| formula | symmetry | theory | result |
|---|---|---|---|
| PbMgMnCl₆ | No. 163 | r2SCAN+U+rVV10 | sizes of spin moments (with spin-orbit coupling, Mn) 4.49 μB |
| FrEuCl₃ | No. 127 | r2SCAN+rVV10 | sizes of spin moments (with spin-orbit coupling, Eu) 6.82 μB; net spin moment (with spin-orbit coupling) 6.98 μB per formula unit |